DFT results

Q: What does PBEsol give for the 180° polarization domain wall on the (010) plane of orthorhombic HfO2 (space group No. 29, Pca2_1) (with the tetragonal pattern reversed and the polar layers shifted by half a cell, at -1% biaxial strain across the polar axis) (remark: not checked against measurements; the cell's two walls differ)?
A: The domain-wall energy is 322 mJ/m² and the wall-migration barrier for the entire wall advancing one step, each O staying in its own cation tetrahedron is 388.1 mJ/m².

Q: What does PBEsol on r2SCAN geometries give for the (0001) I1 intrinsic stacking fault in Be1 O1 in P63mc (εxx = εyy = −2%, with x and y in the plane)?
A: The fault-induced potential step ΔV (electron potential energy), crossing towards the cation face is -0.101 eV.

Q: What does transition-state theory on rev-vdW-DF2//r2SCAN+rVV10 give for MoCl5 adsorbed on a full inhibitor layer of butyltrihydroxysilane (bound by Si(nBu)(OH)3 + H* → SiC4H11O2* + H2O; 2.8 per nm²) on OH-terminated amorphous SiO2 (4.1 OH nm⁻²) (slab cell with a surface area of 1.45 nm²) (remark: not checked against measurements; one patch of a glass that a learned potential made; the slab has a lower form; with estimated vibrations)?
A: The activation energy for molecular desorption from the Arrhenius equation at 400 °C is 0.91 eV, the log10(k_des/s⁻¹) for molecular desorption at 250 °C is 8.7, the log10(k_des/s⁻¹) for molecular desorption at 400 °C is 10.7 and the log10(k_des/s⁻¹) for molecular desorption at 550 °C is 11.9.

Q: What does HSE06 ΔSCF on r2SCAN geometries give for a Ga atom (with a share of the trapped electrons; neighbours O at 1.86, 1.91 and 2.17 Å; nearest metal Ga at 2.53 Å; 2.53 Å from the defect) at interstitial H (charge -1; as a hydroxyl; nearest metals Zn at 2.4 Å, Zn at 2.5 Å, Ga at 2.5 Å, Zn at 2.9 Å and Zn at 3.1 Å) in amorphous InGaZnO4 (cooled at 270 K/ps) (remark: not checked against measurements; a learned potential made the glass; metals trap two of the electrons, and in HSE06 such forms are almost never as stable as charge +1; without the cell's charged background, about 0.2 eV higher per unit of positive charge)?
A: The Ga 2p BE shift vs. mean Ga BE of the defect-free film is -0.44 eV.

Q: What does PBEsol + a wind-force scattering model give for the Cu solute–vacancy exchange jump into a neighboring Al site of Al in Fm-3m (d = 2.83 Å, Δ(x, y, z) = (0, 0.5, 0.5) in fractional coordinates) (remark: the same calculation in r2SCAN missed its lab check)?
A: The electron-wind coefficient K = Z*_wind ρ for current along the jump (negative for a push along the electron flow) is -93 uOhm cm.

Q: What does scalar-relativistic CCSD(T) give for a free pair of neutral arsenic and tantalum atoms (vs. Ecm, classical scattering on the repulsive part of V(r), lowest state found) (remark: not checked against measurements)?
A: The MTCS at 100 eV is 4.69 Å².

Task: estimate the r2SCAN+rVV10//rev-vdW-DF2 result for BHF2 adsorbed on Ir(211) (remark: the same calculation in rev-vdW-DF2 missed its lab check; some starts fell apart, so it may be short-lived).
Answer: adsorbate binding energy (negative = attractive) -0.34 eV and ΔE_form with HF, BH3 and H2 gases as the energy reference -3.35 eV

Q: What does LDA give for SrTiO3 (perovskite, 8 f.u. cell, 5 Hf in place of Ti) (one special quasirandom structure, stress-free) (remark: not checked against measurements)?
A: The total energy minus the combined energy of 0.375 SrTiO3 and 0.625 SrHfO3, each in the perovskite structure is 69.9 meV per formula unit.

Task: estimate the HSE06-D3(BJ)//r2SCAN+rVV10 result for the reaction O-[C3H9Si]* + HfCl4 → O-HfCl3* + [C3H9Si]Cl at a full inhibitor layer of (dimethylamino)trimethylsilane (bound by SiMe3(NMe2) + H* → SiC3H9* + C2H7N; 3.4 per nm²) on OH-terminated amorphous TiO2 (4.1 OH nm⁻²) (slab cell with a surface area of 1.46 nm²) (remark: not checked against measurements; one patch of a glass that a learned potential made).
Answer: reaction energy from the separated reactants to the separated products -0.74 eV

Q: What does RPBE//r2SCAN+rVV10 give for the removal of one surface atom as SiH3(g) on H-terminated Si(111) (one H per top Si atom) with 5.2 H per nm² additionally adsorbed (A = 1.15 nm² per surface cell) (remark: not checked against measurements; a rebuilt layer, which a real surface needn't reach; an upper bound)?
A: The ΔE_rem (minimum over sites found, any ligands supplied by the surface) is 2.63 eV.

Task: estimate the r2SCAN+rVV10 result for polar orthorhombic (Pca21) Hf0.5Zr0.5O2 with Cd on 9.38% of the cation sites and compensating vacancies on 4.69% of the O sites (fully relaxed, single Zr15Hf14Cd3O61 SQS) (remark: the polar phase is strongly distorted; a more distorted form of the stress-free polar phase is lower).
Answer: average Born effective charge of Cd 2.55 e, average Born effective charge of Hf 5.19 e, average Born effective charge of Zr 5.31 e and average Born effective charge of O -2.62 e

Q: What does r2SCAN+rVV10//rev-vdW-DF2 give for the reaction Mo((CH3)3CN)2(N(CH3)2)2(g) + 4 O3(g) → Mo(s) + 12 CO(g) + 15 H2(g) + 2 N2(g) (remark: this method missed its lab check, putting depositions too far uphill)?
A: The electronic reaction energy ΔEr is -8.20 eV, the reaction free energy at 200 °C with each gas at 1 bar is -27.59 eV, the reaction free energy at 300 °C with each gas at 1 bar is -30.89 eV and the reaction free energy at 400 °C with each gas at 1 bar is -34.20 eV.

Task: estimate the PBEsol on r2SCAN+rVV10 geometries result for a short-circuited metal-insulator-metal stack (metal: Mo(110), insulator: wurtzite GaN(0001)) (8-cation-layer monodomain film, abrupt interfaces, body-centered cubic molybdenum strained to match) (remark: not checked against measurements; a band edge is near the Fermi level in r2SCAN+rVV10, so carriers may spill into the film).
Answer: through-thickness electric field in the film (positive along P, negative against it) 5.8 MV/cm

Q: What does PBEsol ΔSCF on r2SCAN geometries give for Si on Ga's site next to interstitial O in beta-Ga2O3 in C2/m (charge +1, on the Ga site with 4 O at 1.84 to 1.87 Å and the O site with 3 Ga at 1.84 to 1.94 Å, atom: O with 1 O at 1.44 Å and 1 Si at 1.65 Å, part of the defect) (remark: such values missed their lab check)?
A: The ΔEB(O 1s) relative to the perfect-crystal O site average is 2.36 eV.

Task: estimate the r2SCAN result for an O interstitial in Al1 Ni3 in Pm-3m (energetically preferred site, O with 4 Ni and 2 Al neighbors, referenced to O2 gas) (remark: not checked against measurements; run without spin, though r2SCAN would give the crystal moments).
Answer: solution energy E_sol excluding zero-point energy -0.41 eV and solution energy E_sol including zero-point energy -0.38 eV

Task: estimate the rev-vdW-DF2 result for an ordered monolayer of the thiol C11H24S (R-SH → RS* + H*, R = undecyl, H* on a surface anion) on clean α-Al2O3(0001) surface (Γ = 3.41 molecules nm⁻², 2/cell) (remark: this kind of calculation missed its lab check).
Answer: film thickness from the topmost atom of the uncoated substrate to the topmost atom of the monolayer, ignoring hydrogen 10.9 Å

Task: estimate the r2SCAN result for a Si interstitial in hexagonal La2O3 in P-3m1.
Answer: QTAIM charge of the Si atom with the defect in the +4 charge state 3.27 e, QTAIM charge of the Si atom with the defect in the +2 charge state 1.90 e and QTAIM charge of the Si atom with the defect in the 0 charge state 0.79 e

Q: What does CCSD(T)//ωB97X-D3(BJ) give for the gas-phase ligand-exchange reaction TiF4 + SiH2I2 → TiF3I + SiH2FI (remark: not checked against measurements; its basis overbinds saddles with such heavy atoms, so the barrier is probably too low)?
A: The H(TS) − H(separated reactants) at 298 K on the singlet (S = 0) surface is 60.0 kJ/mol.

Q: What does transition-state theory on optB88-vdW//r2SCAN+rVV10 (no better than guessing on published processes) give for the initial uptake of tricarbonyl(trimethylenemethane)ruthenium with no inhibitor on pair of bare Ru(0001) and, as its reference, amorphous SiO2 with 4.1 OH/nm² (gas-phase precursor at a pressure of 10 Pa) (remark: r2SCAN+rVV10 missed its lab check on sticking probabilities; first steps on ideal surfaces, not a film's selectivity; one patch of a glass that a learned potential made; the limits are for a further step that takes 1 s or no time; the reference surface relaxed to a lower form; the slab has a lower form; this approach missed its lab check on selectivity; uptake on Ru(0001) may be too high)?
A: The lower limit of the common logarithm of the Ru(0001)-to-SiO2 uptake-rate ratio at 250 °C is 4.7, the lower limit of the common logarithm of the Ru(0001)-to-SiO2 uptake-rate ratio at 350 °C is 4.8, the upper limit of log10 of the uptake rate on Ru(0001) over that on SiO2 at 250 °C is 6.9 and the upper limit of log10 of the uptake rate on Ru(0001) over that on SiO2 at 350 °C is 8.7.

Task: estimate the r2SCAN+rVV10 result for a freestanding Hf0.5Zr0.5O2 membrane with (001) faces and 6 cation layers, derived from the polar oIII polymorph (Pca2_1) (Ps along c, interleaved Hf and Zr atomic layers, each surface carrying 1 H2O and the positive one donating 1 H⁺ to the negative one, counts per 26 Å² cell) (remark: not checked against measurements; sensitive to the arrangement of H; the k-mesh can miss a band edge).
Answer: ionization energy (IE) of the surface toward which the polarization points 6.90 eV, ionisation energy at the polarisation's negative face 5.81 eV, electron affinity of the positive polar surface 2.68 eV, electron affinity (negative polarization face) 1.59 eV and calculated energy band gap (counting any surface states) 4.2 eV

Task: estimate the RPBE//rev-vdW-DF2 result for the bond scission of adsorbed CH3C(CH)OH that gives CH3C(CH)O* and H* on ruthenium (10-15).
Answer: activation energy from the adsorbed reactant 0.61 eV

Task: estimate the rev-vdW-DF2 result for Al_Se in free-standing monolayer 2H-WSe2 (remark: not checked against measurements).
Answer: formation energy when neutral (from fcc Al and solid Se) 3.61 eV

Q: What does r2SCAN-D4//ωB97X-D3(BJ) give for the gas-phase dissociative electron attachment e⁻ + VCp2 → VCp + Cp⁻ (remark: not checked against measurements)?
A: The thermodynamic threshold energy at 0 K is 3.29 eV.

Task: estimate the PBEsol ΔSCF on r2SCAN+rVV10 geometries result for an Al atom (in CH3AlCl; bonded to C and Cl, and to Co and 2 Si of the surface) of reacted AlMe2Cl (split into CH3AlCl (on Co and Si) and CH3 (on Si)) on clean Si-Co-Si trilayer-terminated CoSi2(111) (at a coverage of 0.91/nm²) (remark: its lab check passed, but had no case like this; its calibration, in a metal, may not carry over; other products may be lower).
Answer: binding energy Eb of the aluminum 2p3/2 level with respect to the Fermi energy after calibration to one experimental line 73.17 eV